First-principles data

| Compound | Space group | Functional | Remark | Result |
|---|---|---|---|---|
| orthorhombic Ca₃GeO (110)/TiO₂ (110) (P4₂/mnm) heterostructure | - | r2SCAN+rVV10 with HSE06 band edges | - | valence offset (film less substrate) 3.34 eV; conduction offset (film less substrate) 0.574 eV |
| cubic RbBr (110)/cubic Si (110) heterostructure, lattice match 3 | - | r2SCAN+rVV10 with HSE06 band edges | - | valence offset (film less substrate) -3.18 eV; conduction offset (film less substrate) 1.06 eV |
| Rh(111) on Al-ended LiAlO2(101) (γ-LiAlO2 structure) | - | r2SCAN+rVV10 | this method failed a lab check: a work of adhesion's change between two substrates | work of separation 1.66 J/m²; work of adhesion (at most twice the metal's surface energy) 1.66 J/m²; contact angle 112 degrees |
| fcc Cu (110) deposited on orthorhombic BaSiN₂ (010), lattice match 2 | - | r2SCAN+rVV10 | this method failed a lab check: work of separation | work of separation 0.948 J/m² |
| monolayer GeSe on CoSi2(110) | - | r2SCAN+rVV10 with HSE06 band edges | the sheet didn't stay whole; this method failed a lab check: a barrier's change between two contacts, against spectra | electron barrier 1.19 eV; hole barrier 0.684 eV |
| Fm-3m Al(110) on F-43m AlP(110) | - | r2SCAN+rVV10 | - | shortest distance across 2.34 Å; interface dipole -0.430 eV |
| cubic BaZrO₃ (100) deposited on orthorhombic Ba₅Sb₄ (100) | - | r2SCAN+rVV10 | - | work of separation 0.897 J/m²; shortest distance across 2.77 Å; interface dipole -1.74 eV |
| In (101) on SrO-terminated SrTiO₃ (001) | - | r2SCAN+rVV10 with HSE06 band edges | - | electron barrier 0.367 eV |
| In₃Se₄Tl | I422, no. 97 | DFT-HSE06 | - | calculated least direct gap 0.75 eV; calculated band gap with spin-orbit coupling 0.64 eV |
| Nb₃Pd on amorphous SiO₂ | - | r2SCAN with HSE06 band edges | a learned potential made the glass; doubtful | hole barrier 4.94 eV |
| δ-NbN (100) deposited on rhombohedral Bi₂Te₂Se (0001) | - | r2SCAN+rVV10 | this method failed a lab check: work of separation | work of separation 0.692 J/m² |
| cubic TiN (100) deposited on delafossite PtCoO₂ (112̄0) | - | r2SCAN+rVV10 | - | work of separation 2.36 J/m²; shortest distance across 1.93 Å; contact potential -2.03 eV |